| Compound | Symmetry | System | Theory | Remark | Result |
|---|---|---|---|---|---|
| C2 N3 Nb4 W1 | No. 156 | Si substituting for C (site 2 of 2), x_Si = 12.5% | DFT-PBEsol | - | D(E) averaged from about 0.4 eV below to about 0.4 eV above E$_F$ 0.378 states/eV per atom |
| Cd2 Mg4 S1 Se6 Te1 Zn2 | No. 8 | - | MS1 | doubtful: it includes the strain energy of another functional's geometry | enthalpy of formation -0.96 eV per atom |